formula	symmetry	method	result
intermetallic Li2RhGa	F-43m, No. 216	r2SCAN, harmonic	lowest zone-center optical phonon frequency from r2SCAN (imaginary modes shown as negative) 179 1/cm; ω_max(Γ) (r2SCAN, no LO-TO splitting) 435 1/cm; lowest wavenumber of the cell-doubling phonons calculated with r2SCAN (negative if imaginary) 79 1/cm; phonon ω_min (r2SCAN, negative if imaginary, else 0) 0 1/cm; r²SCAN maximum phonon frequency ω_max 461 1/cm; mode-averaged phonon frequency ω_avg from the r2SCAN meta-GGA 255 1/cm
Ba3Ti3O8	P-1	r2SCAN+U	calculated minimum vertical gap between the valence and conduction bands 0.53 eV
intermetallic Mn2Fe3(010) slab	C2/c, No. 15	r2SCAN	surface energy γ 2.04 J/m²
NdNi2Cd20	Fd-3m	r2SCAN	modulus of elasticity in shear 27 GPa; tensile modulus 73 GPa